Computed values

| compound | case | functional | remark | result |
|---|---|---|---|---|
| amorphous In82W18 oxide | - | r2SCAN+rVV10 | a learned potential made the glass; this method failed its lab check; its conductivities tend to be low | κAF at 600 K 0.822 W/(m·K) |
| amorphous Hf55Ta34Y11 oxide | - | r2SCAN+rVV10 | a learned potential made the glass | high-frequency dielectric constant ε∞ 4.41; zero-frequency dielectric constant 20.1 |
| amorphous Si91Ca9 oxynitride with 12% N | - | r2SCAN+rVV10 | a learned potential made the glass; the cells have voids; this method failed its lab check; its conductivities tend to be low | κAF(300 K) 0.914 W/(m·K); thermal diffusivity D at T = 300 K 0.512 mm²/s |
| glassy silicon aluminum oxynitride (Al/(Si+Al) = 0.47, N/(N+O) = 0.18) | - | r²SCAN | a learned potential made the glass | zero-frequency dielectric constant 6.945 |
| glassy Al-O-N (42.9 at.% O and 14.3 at.% N, balance Al) | nitrogen interstitial (N_i), mean over sites | HSE | this method failed its lab check in oxides; a learned potential made the glass | defect U_eff, charge state 0 0.64 eV; defect U_eff, charge state -1 1.01 eV; defect U_eff, charge state -2 -0.62 eV |
| amorphous B39Al34Si27 oxide | - | r²SCAN | a learned potential made the glass | zero-frequency dielectric constant 4.514 |
| glassy La0.57Ti0.43O1.71 | - | r2SCAN+rVV10 | a learned potential made the glass | average Born effective charge of La 4.27 e; average Born effective charge of O -2.51 e; average Born effective charge of Ti 4.38 e |
| glassy In0.88Sn0.12Ox | - | r2SCAN+rVV10 | a learned potential made the glass | harmonic phonon specific heat at 100 K 0.164 J/(g K); harmonic phonon specific heat at 150 K 0.237 J/(g K); harmonic phonon specific heat at 200 K 0.292 J/(g K); harmonic phonon specific heat at 250 K 0.332 J/(g K); harmonic phonon specific heat at 300 K 0.361 J/(g K); harmonic phonon specific heat at 400 K 0.396 J/(g K) |
| glassy Al0.71Si0.29O1.65 | - | a learned potential | - | density 2.707 g/cc; number density n 80.412 atoms/nm³; average cation CN 4.294 |
| glassy boron silicon oxynitride (Si/(B+Si) = 0.33, N/(N+O) = 0.26) | - | r2SCAN+rVV10 | a learned potential made the glass | harmonic phonon specific heat at 100 K 0.273 J/(g K); harmonic phonon specific heat at 150 K 0.429 J/(g K); harmonic phonon specific heat at 200 K 0.572 J/(g K); harmonic phonon specific heat at 250 K 0.700 J/(g K); harmonic phonon specific heat at 300 K 0.813 J/(g K); harmonic phonon specific heat at 400 K 0.996 J/(g K) |
| amorphous Si30Ge12Te58 | - | r2SCAN+rVV10 | a learned potential made the glass | harmonic phonon specific heat at 500 K 0.266 J/(g K); harmonic phonon specific heat at 600 K 0.268 J/(g K) |
| glassy hafnium lanthanum oxynitride (La/(Hf+La) = 0.4, N/(N+O) = 0.46) | - | r2SCAN+rVV10 | a learned potential made the glass; this method failed its lab check; its conductivities tend to be low | κAF at 100 K 0.402 W/(m·K); κAF at 150 K 0.525 W/(m·K); κAF at 200 K 0.615 W/(m·K); κAF at 250 K 0.678 W/(m·K); κAF at 400 K 0.776 W/(m·K); κAF at 500 K 0.806 W/(m·K) |